Calculated properties

compound; space group; method; E_f [eV per atom]
monoclinic K₂SiSe₃; C2/m, No. 12; r²SCAN+rVV10; -1.13
monoclinic AlSeI; P2₁/m, No. 11; r²SCAN+rVV10; -0.88
tetragonal BaAl₂S₄; I-4, No. 82; PBE; -1.45
tetragonal Tl₂Hg₃Te₄; P4₂/nnm, No. 134; r²SCAN+rVV10; -0.13